- orthorhombic NaLiCr2O7 in Cmcm: HSE06 hybrid DFT calculated band gap 3.86 eV